Calculated properties

Task: estimate the r²SCAN result for ZrPdZn (space group Immm).
Answer: cell volume per atom 16.6 Å^3/atom

Task: estimate the r2SCAN+rVV10 result for Ba2MgHfSe5 (space group Cmc21).
Answer: cell volume per atom 28.3 Å^3/atom

Q: What does r2SCAN+rVV10 give for CeUH2Br4 (space group P-6m2)?
A: The cell volume per atom is 24.3 Å^3/atom.

Q: What does r²SCAN give for Ag6GaAl (space group P4/mmm)?
A: The cell volume per atom is 16.8 Å^3/atom.

Q: What does r²SCAN give for Y6Sc2Al (space group P42/mnm)?
A: The cell volume per atom is 29.5 Å^3/atom.

Task: estimate the r²SCAN result for CaZr(SO4)3 (space group R3c).
Answer: cell volume per atom 16.2 Å^3/atom

Task: estimate the r2SCAN+rVV10 result for C30H30Fe2N6O11 (space group C2).
Answer: cell volume per atom 10.0 Å^3/atom

Q: What does r²SCAN give for K2Pt(CO3)2 (space group C2/m)?
A: The cell volume per atom is 14.2 Å^3/atom.

Task: estimate the r2SCAN+U+rVV10 result for CsCaMnBr5 (space group C2/c).
Answer: cell volume per atom 36.5 Å^3/atom

Task: estimate the r²SCAN result for Cs2Zn3PuF12 (space group R-3m).
Answer: cell volume per atom 16.5 Å^3/atom

Task: estimate the r²SCAN result for Zr5Ni2Al (space group I4/mmm).
Answer: cell volume per atom 18.6 Å^3/atom

Q: What does r2SCAN+U give for Ag3CuF7 (space group Cc)?
A: The cell volume per atom is 13.7 Å^3/atom.